| Crystal | Symmetry | Functional | E_form [eV atom⁻¹] | experimental value |
|---|---|---|---|---|
| Ti5VMn6 | Immm | r2SCAN meta-GGA | -0.14 | - |
| rock salt NdS | - | r2SCAN meta-GGA | -2.31 | formation enthalpy = -108 kcal/mol (298 K) |
| Rb2UNpSe6 | Fm-3m | r2SCAN+rVV10 | -1.39 | - |
| La2ScMg | Imm2 | r2SCAN meta-GGA | 0.00 | - |
| La2ScGa | P2_1/m | r2SCAN meta-GGA | -0.35 | - |
| La3Ni7Pd2 | R-3m | r2SCAN meta-GGA | -0.35 | - |
| Ti6ZnGa | P4/mmm | r2SCAN meta-GGA | -0.23 | - |
| Zr4ZnAs | P4/mcc | r2SCAN meta-GGA | -0.61 | - |
| (H3O)K2UO2(C2O4)2(HSeO3)·H2O | P-1 | r2SCAN+U | -1.59 | - |
| TlCuUTe4 | P2_1/m | r2SCAN+rVV10 | -0.53 | - |
| MgIrZn | Imma | r2SCAN meta-GGA | -0.38 | - |
| TmRh4B4 | P42/nmc | r2SCAN meta-GGA | -0.65 | - |